At the r2SCAN level, RhPt2Al4 in R-3m shows a Bader partial charge averaged over Rh sites of -1.56 e, a Bader partial charge averaged over Pt sites of -3.40 e and a Bader partial charge averaged over Al sites of 2.09 e.